Calculated properties

Formula	Space group	Functional	Density of electronic states at ε<sub>F</sub> [per eV per atom]
Ir1 Nb1 Ti1 W1	F-43m, cubic	r²SCAN	0.30
La6PtP2S3	C2/m	r²SCAN+rVV10	0.56
Pt1 Y1 Zn2	Cmcm, orthorhombic	r²SCAN	0.54
Mg3 Y2 Zn2	C2/m, monoclinic	r²SCAN	0.74
Ag1 Al2	P4/nmm, tetragonal	r²SCAN	0.28
Nb2Ni5Te6	P-1	r²SCAN	0.46
Al1 Ba3 O9 Sb2	P-3m1, trigonal	r²SCAN	0.060
PuRe2SiC	Cmcm	r²SCAN	0.62
Ag1 Ba2 Se5 Zr1	Cmc2<sub>1</sub>, orthorhombic	r²SCAN+rVV10	0.38
Ac2 Al2 Ge1	Cmcm, orthorhombic	r²SCAN	0.45
Be9 Nb1 Ta2	R-3m, rhombohedral	r²SCAN	0.25
Ta2Nb5W	I4/mmm	r²SCAN	1.18
In1 Ir1 Mg1	Fddd, orthorhombic	r²SCAN	0.37
Y3Ag2Si3	Cmcm	r²SCAN	0.23
SrMg2Ir2B	P4/mmm	r²SCAN	0.47
BaUTe4	C2/m	r²SCAN+rVV10	0.44